When Sr2Pd4BiSb (space group C2/c) is calculated with PBEsol, the mean density of states in a window of roughly ±0.4 eV centred on EF is 0.456 states/eV per atom and the energy relative to the composition-weighted average of SrPd2Bi and SrPd2Sb in their Pmmn forms is -1.357 meV atom⁻¹.
When Mo2As3 (001) (space group P2_1/m) (film thickness 8.6 Å) is calculated with HSE06, the computed energy band gap is 0.00 eV.
We ran HSE06 on a Hg substitutional on In (Hg_In) in V4InC2Sb (space group P-6m2) (1 out of 4) and found that its substitution energy E_sub is 0.27 eV.
When Ag6InAl (11-20) (space group R-3) (film thickness 3.8 Å) is calculated with PBEsol, the surface energy γ is 1.07 J/m2.
When Ba2MgAu (110) (space group P4/mmm) (film thickness 11.4 Å) is calculated with rev-vdW-DF2, the mean density of states in a window of roughly ±0.2 eV centred on EF is 1.024 states/eV per atom.
When LiCaCoH6 (110) (space group F-43m) (film thickness 4.7 Å) is calculated with r2SCAN, the ionisation energy is 5.00 eV.
We ran WC on Ba2TeSe (space group P4/mmm) (remark: doubtful: it includes the strain energy of another functional's geometry) and found that its energy relative to the composition-weighted average of BaTe and BaSe in their Pm-3m forms is 33.73 meV atom⁻¹.
We ran r2SCAN+SOC on Nb2Ru3Al (110) (space group P4/mmm) (film thickness 8.7 Å) (remark: doubtful) and found that its mean density of states in a window of roughly ±0.2 eV centred on EF is 0.478 states/eV per atom.